Computed values

| Compound | Space group | System | measured | Method | Remark | Result |
|---|---|---|---|---|---|---|
| alpha-As2Te3 | C2/m | iron on the arsenic site (6-fold site), 1-in-12 replacement | - | rev-vdW-DF2 | doubtful: the moment doesn't fit the electron count, so bands are partly filled on this k-mesh | total magnetic moment per cell 0.762 μ_B; largest local spin magnetic moment μ_spin 0.811 μ_B |
| monoclinic KGeCl3 | P2_1/m | - | - | HSE06 | doubtful: two programs disagree under PBEsol | c-axis lattice parameter 8.106 Å |
| tetragonal Zr4CoPd | P4/mcc | (101) slab, t_film = 4.1 Å | - | r2SCAN | - | average nearest-neighbor distance 2.524 Å; film thickness (nucleus to nucleus) 2.587 Å; closest atom–atom distance 2.335 Å |
| Sc5PdGa4 | P4/mmm | (101) surface, 13.0 Å film | - | HSE06 | - | density of states within about 0.2 eV of the Fermi energy 0.452 states/eV per atom |
| tetragonal CsK3Te2Cl8I4 | P-4m2 | - | - | TASK | - | median photon energy hν for optical transitions 5.491 eV |
| tetragonal Rh2Zn | I4/mmm | (001) slab, t_film = 5.5 Å | - | r2SCAN | - | density of states within about 0.2 eV of the Fermi energy 2.281 states/eV per atom |
| trigonal PdAu2Cu4Sn5 | P3m1 | nickel on the copper site (site 1 of 4), 1-in-12 replacement | - | r2SCAN | - | lattice parameter a 4.144 Å; c-axis lattice parameter 15.51 Å; avg. dopant–NN distance (8 neighbors) 2.631 Å; atomic volume change ΔΩ/Ω_0 -0.602 % |
| tetragonal VW8 | I4/mmm | (110) slab, t_film = 19.9 Å | - | BEEF-vdW | doubtful | density of states within about 0.2 eV of the Fermi energy 0.583 states/eV per atom |
| scheelite-type YVO4 | I41/a | neutral V vacancy, 24-atom cell, from the pure elements | - | r2SCAN | - | formation energy 16.56 eV |
| LiLuF4 | I41/a | (101) surface, 9.2 Å film | bulk LiLuF4 (scheelite, I41/a): band gap = 10.4 eV (single crystal) | r2SCAN | - | calculated E_g (direct) 7.077 eV |
| AcScTeO6 | P312 | - | - | r2SCAN+rVV10 | - | average volume per atom 14.6 Å³/atom |
| trigonal Ti2NbRu6Al3 | P-3m1 | neutral antisite niobium on the ruthenium sublattice (next to 4 Al, 3 Nb and 1 Ti), calculated in a cell of 36 atoms | - | OFR2 | - | density of states within about 0.4 eV of the Fermi energy 0.561 states/eV per atom |
| hexagonal Sr5Al6 | P-6m2 | - | - | OFR2 | - | density of states within about 0.4 eV of the Fermi energy 0.583 states/eV per atom |
| rhombohedral WPt5 | R32 | (10-10) slab, t_film = 8.3 Å | - | LDA | - | density of states within about 0.2 eV of the Fermi energy 0.858 states/eV per atom |
| orthorhombic V11Ir | Immm | (001) slab, t_film = 18.7 Å | - | r2SCAN | - | work function Φ 4.85 eV |
| tetragonal Hf2IrCo2 | P4/mbm | (101) slab, t_film = 9.1 Å | - | HSE06 | - | work function Φ 3.69 eV |
| tetragonal Ba2SrAlO | P4/mmm | - | - | HSE06 | - | K_0 35 GPa |
| tetragonal ordered In0.5Ga0.5As | I-42m | neutral antisite arsenic on the gallium sublattice (site 1 of 2), 32-atom cell, chemical potentials of the pure elements | - | r2SCAN | - | formation energy 2.29 eV |
| CaMg2P2O8 | P-3 | (10-11) surface, 11.5 Å film | - | BEEF-vdW | doubtful: it includes the strain energy of another functional's geometry | surface energy per unit area 0.62 J m-2 |
| tetragonal TiAl3N4 | I4/mmm | (100) slab, t_film = 8.2 Å | - | TM | - | density of states within about 0.2 eV of the Fermi energy 0.291 states/eV per atom |
| monoclinic RuAsSe | P2_1/c | - | density = 8.11 g/cm³ (arsenopyrite type, 298 K, X-ray density) | r2SCAN | - | lattice parameter a 6.103 Å; lattice parameter b 6.088 Å; c-axis lattice parameter 6.172 Å; density 7.991 g/cc; average nearest-neighbor distance 2.448 Å; angle β between the conventional lattice vectors a and c 112.5 ° |
| Au2Al | - | (110) film, about 8 Å thick, with In for the outermost Al | - | HSE06 | - | calculated electronic band gap 0.00 eV |
| tetragonal MgTi2Rh3 | P4/mmm | neutral boron at an interstitial site, 24-atom cell, chemical potentials of the pure elements | - | vdW-DF-cx | doubtful: it includes the strain energy of another functional's geometry | formation energy 1.60 eV |
| hexagonal Cs2Ni3S4 | P6_3/mmc | arsenic on the sulfur site (site 1 of 2), 1-in-16 replacement | - | PBEsol | doubtful | total magnetic moment per cell 0.133 μ_B; largest local spin magnetic moment μ_spin 0.031 μ_B |